Computed values

Vanadium substituting for Y in AlB2-type YB₂ [P6/mmm, no. 191] (1 out of 8) was studied in HSE06 hybrid DFT, where its density of states N(E) averaged over approximately EF ± 0.4 eV equals 0.214 states/eV per atom.
Within r2SCAN+D3(BJ), monoclinic Ta₃W₃S₆SbTe₅ [Cm, no. 8] (middle impurity pair) is found to have a density of states N(E) averaged over approximately EF ± 0.4 eV of 0.316 states/eV per atom.
Within HSE06 hybrid DFT, Mn_Cu in tetragonal Ca₂YCu₂ [P4/mbm, no. 127] (1 out of 12) is found to have a density of states N(E) averaged over approximately EF ± 0.4 eV of 0.587 states/eV per atom, a spin polarization near EF of -3.11 % and a largest local magnetic moment (spin contribution) of 4.520 μ_B.
rhombohedral Ti₃Cr₃Si₂ [R32, no. 155] was studied in DFT-LDA, where its density of states N(E) averaged over approximately EF ± 0.4 eV equals 1.198 states/eV per atom.